Computed values

Q: What does r2SCAN ΔSCF on r2SCAN+rVV10 geometries give for a surface Ta atom (bonded to 10 Ta, and to 2 C and O of the adsorbate; level with the adsorbate-free surface's top heavy atom) beside reacted W(CO)6 (split into C5O5W (on Ta) and CO (on Ta)) on pristine Ta(110) (areal coverage of 0.81 per square nanometer) (remark: its lab check passed, but had no case like this; other products may be lower)?
A: The Ta 4f7/2 core-level binding energy relative to EF (calibrated against one experimental peak) is 22.18 eV, the binding energy offset of the tantalum 4f7/2 photoemission peak from the substrate's own peak is 0.61 eV, the initial-state term of ΔEB(Ta 4f7/2) relative to the substrate line is 0.48 eV and the final-state contribution to the Ta 4f7/2 core-level shift relative to the substrate peak is 0.13 eV.